{"formula": "methylated a-SiO2 representing SiOCH, with surface densities of 2.8 nm⁻² for Si-CH3 and 1.4 nm⁻² for OH", "case": "reaction CoCp(CO)2 → Co(C5H5)(CO)* + CO (CoCp(CO)2 = dicarbonyl(cyclopentadienyl)cobalt) at a full inhibitor layer of acetic acid (bound by AcOH + OH* → C2H3O2* + H2O; 0.7 per nm²), in-plane cell area 1.45 nm²", "xc": "ωB97M-V//r2SCAN+rVV10", "remark": "not checked against measurements; its electronic state is in doubt; one patch of a glass that a learned potential made; the slab may have a lower form", "ΔETS (vs. separated reactants) [eV]": 0.87, "activation energy from the adsorbed state [eV]": 1.69, "ΔETS, inhibited minus uninhibited surface, each at its best site [eV]": -0.16}
{"formula": "amorphous HfO2 surface bearing 6.7 OH groups per nm²", "case": "reaction O-H* + HfCl4 → O-HfCl3* + HCl at a full inhibitor layer of butyltrihydroxysilane (bound by Si(nBu)(OH)3 + OH* → SiC4H11O3* + H2O; 4.2 per nm²), less one molecule per cell,, in-plane cell area 1.19 nm²", "xc": "HSE06-D3(BJ)//r2SCAN+rVV10", "remark": "not checked against measurements; from a constrained structure, not a true saddle; one patch of a glass that a learned potential made; the reference layer relaxed to a lower form", "ΔETS (vs. separated reactants) [eV]": -0.53, "activation energy from the adsorbed state [eV]": 1.16, "ΔETS, inhibited minus uninhibited surface, each at its best site [eV]": 1.24}
{"formula": "clean TiN(100)", "case": "reaction Ru(cymene)(chd) → Ru(chd)* + cymene* (Ru(cymene)(chd) = (1,3-cyclohexadiene)(p-cymene)ruthenium) at a full inhibitor layer of bis(dimethylamino)dimethylsilane (bound by SiMe2(NMe2)2 → SiC4H12N* + C2H6N*; 1.1 per nm²), less one molecule per cell,, lateral cell area 1.78 nm², under 10 Pa of gas", "xc": "transition-state theory on optB88-vdW//r2SCAN+rVV10", "remark": "not checked against measurements; from a constrained structure, not a true saddle; with estimated vibrations", "log10 of the forward rate constant from the adsorbed state (s⁻¹) at 250 °C": -9.2}
{"formula": "clean ruthenium (0001) surface", "case": "reaction [C7H7N]H* + Hf(NMe2)4 → [C7H7N]Hf(NMe2)3* + HNMe2 (Hf(NMe2)4 = tetrakis(dimethylamido)hafnium) at a full inhibitor layer of p-toluidine (bound by toluidine → C7H8N* + ½ H2; 1.9 per nm²), in-plane cell area 1.57 nm²", "xc": "rev-vdW-DF2//r2SCAN+rVV10", "remark": "not checked against measurements", "ΔETS (vs. separated reactants) [eV]": 0.19, "activation energy from the adsorbed state [eV]": 0.90, "E(adsorbed products) − E(separated reactants) [eV]": -0.29, "reaction energy from the separated reactants to the separated products [eV]": -0.31}
{"formula": "clean tungsten (110) surface", "case": "reaction [C6H5N]H* + Mo(NMe2)4 → [C6H5N]Mo(NMe2)3* + HNMe2 (Mo(NMe2)4 = tetrakis(dimethylamido)molybdenum) at a full inhibitor layer of aniline (bound by aniline → C6H6N* + ½ H2; 2.7 per nm²), in-plane cell area 1.48 nm²", "xc": "r2SCAN+rVV10", "Bader charge of the reacting H atom at the transition state [e]": 0.47, "Bader charge of the reacting Mo atom at the transition state [e]": 1.93}
{"formula": "clean copper (111) surface", "case": "reaction Ru(EtCp)2 → Ru(EtCp)* + EtCp* (Ru(EtCp)2 = bis(ethylcyclopentadienyl)ruthenium) at a full inhibitor layer of butyltrihydroxysilane (bound by Si(nBu)(OH)3 → SiC4H11O3* + ½ H2; 5.4 per nm²), less one molecule per cell,, in-plane cell area 1.48 nm²", "xc": "optB88-vdW//r2SCAN+rVV10", "remark": "not checked against measurements; a surface atom is drawn up, over an unknown barrier; from a constrained structure, not a true saddle; the inhibitors move aside, over an unknown barrier; the reference layer relaxed to a lower form", "ΔETS (vs. separated reactants) [eV]": 2.92, "activation energy from the adsorbed state [eV]": 3.69}